Crystal; System; Method; Remark; Log10 of the prefactor of the reaction from the adsorbed state in s⁻¹ (250 °C); Log10 of the rate constant of the reaction from the adsorbed state in s⁻¹ (250 °C)
amorphous SiO2 with 4.1 OH/nm²; "reaction O-H* + RuO4 → O-RuO3(OH)* at a full inhibitor layer of 2,2,6,6-tetramethyl-3,5-heptanedione (enol) (bound by Hthd + OH* → C11H19O2* + H2O; 1.4 per nm²), less one molecule per cell,, at a gas pressure of 10 Pa, in a 1.45 nm² simulation cell"; transition-state theory on r²SCAN+rVV10; "not checked against measurements; one patch of a glass that a learned potential made; the slab has a lower form; with estimated vibrations"; 11.2; 0.4